Compound, System, Theory, Remark, Energy change on moving the solute from the fifth atomic layer to a top-layer site that carries an adatom (negative if favourable) [eV], Segregation energy to a threefold site of the outermost atomic layer from the fifth (negative values favor segregation) [eV], "E_seg (atomic layer 5 → 3, negative if favorable) [eV]"
Ga-adatom-stabilized clean GaN(000-1)-(2×2) surface, "neutral Sb atom on N's site, 1.05 nm² supercell", rev-vdW-DF2//r²SCAN+rVV10, r2SCAN+rVV10 missed its lab check, -4.65, -4.33, -2.43